outward diffusion of N at the Mo/Si-terminated tetragonal MoSi₂(110) surface, the most weakly bound atom of an adsorbed layer of 9.3 N atoms/nm² (5 per cell), with the others left on the surface, from its most stable site up to 2.15 Å deep to that on the surface | rev-vdW-DF2 + harmonic transition-state theory (remark: not checked against measurements; the layer reconstructs the surface, and other reconstructions may be lower; a whole plane shifted sideways, so it may depend on the slab's size) | lg(k/s⁻¹) at 200 °C: -5.7 | lg(k/s⁻¹) at 300 °C: -2.4 | lg(k/s⁻¹) at 400 °C: -0.1
Cl penetration into Cu(100), 1.7 Cl atoms/nm², from its most stable site on the surface to that 2.15 to 4.3 Å deep | RPBE + harmonic transition-state theory on rescaled rev-vdW-DF2 geometries and vibrations (remark: not checked against measurements; a lower route may have been missed; the saddle leads to a state with a displaced host atom) | lg(k/s⁻¹) at 200 °C: -47.4 | lg(k/s⁻¹) at 300 °C: -37.1 | lg(k/s⁻¹) at 400 °C: -29.9
GeS₂ in non-crystalline form, reaction S-S + CH3OH → S-OCH3 + H-S of one molecule with one S-S bond, at one 2.06 Å bond picked for a low transition state, with the attacked S bonded to 1 S and 1 Ge, and the leaving S to 1 S and 1 Ge at an angle of 100° to the bond | transition-state theory on r²SCAN+rVV10 (remark: not checked against measurements; a learned potential made the glass; other bonds change too; may be several orders of magnitude too high; the highest of 2 saddles; a higher saddle may lie on the way; no tunnelling or back reaction) | log₁₀ k (k in s⁻¹, from the reactant complex, 25 °C): -36.4 | log10(r/s⁻¹) for the per-bond rate r at 25 °C and an equilibrium gas pressure of 1 bar: -36.4
outward diffusion of F at the stepped Ir(211) surface, the most weakly bound atom of an adsorbed layer of 9.6 F atoms/nm² (7 per cell), with the others left on the surface, from its most stable site 2.15 to 4.3 Å deep to that up to 2.15 Å deep | r²SCAN+rVV10 + harmonic transition-state theory on rescaled rev-vdW-DF2 geometries and vibrations (remark: not checked against measurements; the saddle leads to a state with a displaced host atom) | lg(k/s⁻¹) at 200 °C: 10.1 | lg(k/s⁻¹) at 300 °C: 10.6 | lg(k/s⁻¹) at 400 °C: 11.0
La₂Si₂O₇ in non-crystalline form, reaction Si-O + HF → Si-F + H-O of one molecule with one Si-O bond, at one 1.61 Å bond picked as typical, with the attacked Si bonded to 4 O, and the leaving O to 1 Si and 3 La at angles of 94°, 96° and 145° to the bond | transition-state theory on r²SCAN+rVV10 (remark: not checked against measurements; a learned potential made the glass; other bonds change too; may be several orders of magnitude too high; the search is unsure in glasses with a metal; includes the molecule's move from another atom, where it may react more easily; rough, as the saddle's unstable mode wasn't resolved; the attacked bond doesn't fully break; no tunnelling or back reaction) | log₁₀ k (k in s⁻¹, from the reactant complex, 25 °C): -8.3
O migration (outward) at ZrSi₂(021) (Si termination), axes c < a < b, the most weakly bound atom of an adsorbed layer of 9.8 O atoms/nm² (6 per cell), with the others left on the surface, from its most stable site up to 2.58 Å deep to that on the surface | r²SCAN+rVV10 + harmonic transition-state theory on rescaled rev-vdW-DF2 geometries and vibrations (remark: not checked against measurements; metastable, as a structure with a displaced host atom lies lower; magnetic, but relaxed without spin) | lg(k/s⁻¹) at 200 °C: 9.0 | lg(k/s⁻¹) at 300 °C: 9.7 | lg(k/s⁻¹) at 400 °C: 10.2
inward hopping of O at the Si termination of PtSi(011), axes b < a < c, 1.3 O atoms/nm², from its most stable site on the surface to that up to 2.37 Å deep | BEEF-vdW + harmonic transition-state theory on rescaled rev-vdW-DF2 geometries and vibrations (remark: not checked against measurements; metastable, as a structure with a displaced host atom lies lower; the saddle leads to a state with a displaced host atom) | lg(k/s⁻¹) at 200 °C: -16.5 | lg(k/s⁻¹) at 300 °C: -11.5 | lg(k/s⁻¹) at 400 °C: -8.0
S out-diffusion at the Pd(111) surface, 1.7 S atoms/nm², from its most stable site 2.15 to 4.3 Å deep to that up to 2.15 Å deep | r²SCAN+rVV10 + harmonic transition-state theory on rescaled rev-vdW-DF2 geometries and vibrations (remark: not checked against measurements; the saddle leads to a state with a displaced host atom) | lg(k/s⁻¹) at 200 °C: 5.0 | lg(k/s⁻¹) at 300 °C: 6.5 | lg(k/s⁻¹) at 400 °C: 7.5
inward diffusion of N at the Si/Ti-terminated Ti5Si3(0001) surface, the most weakly bound atom of an adsorbed layer of 4.2 N atoms/nm² (2 per cell), with the others left on the surface, from its most stable site up to 2.15 Å deep to that 2.15 to 4.3 Å deep | r²SCAN+rVV10 + harmonic transition-state theory on rescaled rev-vdW-DF2 geometries and vibrations (remark: not checked against measurements; the slab may have a lower magnetic state) | lg(k/s⁻¹) at 200 °C: -17.0 | lg(k/s⁻¹) at 300 °C: -11.8 | lg(k/s⁻¹) at 400 °C: -8.1
outward O diffusion at RuAl(110) (Al/Ru termination), the most weakly bound atom of an adsorbed layer of 5.3 O atoms/nm² (4 per cell), with the others left on the surface, from its most stable site 2.15 to 4.3 Å deep to that up to 2.15 Å deep | r²SCAN+rVV10 + harmonic transition-state theory on rescaled rev-vdW-DF2 geometries and vibrations (remark: not checked against measurements; the slab may have a lower magnetic state) | lg(k/s⁻¹) at 200 °C: -0.1 | lg(k/s⁻¹) at 300 °C: 2.2 | lg(k/s⁻¹) at 400 °C: 3.8
O diffusion into the Co/Si-terminated CoSi₂(110) surface, 1.2 O atoms/nm², from its most stable site on the surface to that up to 2.15 Å deep | BEEF-vdW + harmonic transition-state theory on rescaled rev-vdW-DF2 geometries and vibrations (remark: not checked against measurements; a lower route may have been missed) | lg(k/s⁻¹) at 200 °C: -23.6 | lg(k/s⁻¹) at 300 °C: -17.2 | lg(k/s⁻¹) at 400 °C: -12.8
O diffusion into the Al/Ni-terminated NiAl(110) surface, the most weakly bound atom of an adsorbed layer of 5.7 O atoms/nm² (4 per cell), with the others left on the surface, from its most stable site on the surface to that up to 2.15 Å deep | RPBE + harmonic transition-state theory on rescaled rev-vdW-DF2 geometries and vibrations (remark: not checked against measurements; metastable, as a structure with another adatom moved lies lower; the saddle leads to a state with another adatom moved) | lg(k/s⁻¹) at 200 °C: -7.2 | lg(k/s⁻¹) at 300 °C: -3.7 | lg(k/s⁻¹) at 400 °C: -1.2